First-principles data

crystal; space group; theory; result; lab value
Be1 Hg1 Zr1; Cmcm; r²SCAN; mean interband ε2 from 800 to 2500 nm 26; -
La2Pd4AlSi3; P-4m2; r²SCAN; "permittivity at 633 nm (ε1) -1.8; permittivity at 633 nm (ε2) 13"; -
Ga2 S1 Se2; I41md; r2SCAN+rVV10 shifted to the HSE06 gap; "refractive index at 589 nm (across c) 2.47; refractive index at 589 nm (along c) 2.45"; -
C8H2Cu2O6; R-3; HSE06; computed band gap 2.49 eV; -
Ag7 Pd5; C2/m; r²SCAN; "interband ε2 (3 eV) 9.7; interband ε2 (5 eV) 4.4"; -
Cs2 Se4 Sn1; C2/m; r2SCAN+rVV10; formation energy -0.95 eV/atom; -
Cs2 F6 Ge1; Fm-3m; r²SCAN; "shear modulus 6.9 GPa; Young's modulus 18.4 GPa; Poisson ratio 0.34; density 4.15 g/cm³; hydrostatic bulk modulus 18.6 GPa; universal anisotropy index 0.02"; density 4.1 g/cm³ (298 K)
Cu4 Ge4 Ta5; I4/m; r²SCAN; "unscreened plasma energy of free electrons 2.65 eV; least unscreened plasma energy over polarisations 2.36 eV; lowest plasmon 19.59 eV; sunlight absorbed by an opaque piece 46 %; daylight through a 10 nm film 24 %; width of hyperbolic range 0.00 eV"; -